Simulation summary

[DFT (r2SCAN)] hexagonal La2O3, N_{O}-Si_{La} complex, charge +2, at a 4-fold site of O, C1 symmetry, local vibrational mode: the 2nd highest of 5, shared by the defect's N and Si: angle of the motion from the c axis (for the defect's N) = 49 degrees